Q: What does r²SCAN with HSE06's shift give for amorphous yttrium aluminum tantalum oxide (Al/(Y+Al+Ta) = 0.31, Ta/(Y+Al+Ta) = 0.25) (remark: a learned potential made the glass)?
A: The calculated Tauc gap is 5.27 eV and the refractive index at 633 nm is 1.932.

Q: What does r²SCAN with HSE06's shift give for amorphous tin zinc hafnium oxide (Zn/(Sn+Zn+Hf) = 0.35, Hf/(Sn+Zn+Hf) = 0.26) (remark: a learned potential made the glass)?
A: The calculated Tauc gap is 3.12 eV and the refractive index at 633 nm is 2.041.

Q: What does r²SCAN with HSE06's shift give for amorphous aluminum silicon phosphorus oxide (Si/(Al+Si+P) = 0.36, P/(Al+Si+P) = 0.07) (remark: a learned potential made the glass)?
A: The calculated Tauc gap is 6.36 eV and the refractive index at 633 nm is 1.552.

Q: What does r²SCAN with HSE06's shift give for amorphous tantalum silicon oxide (Si/(Ta+Si) = 0.27) (remark: a learned potential made the glass)?
A: The calculated Tauc gap is 4.92 eV and the refractive index at 633 nm is 1.904.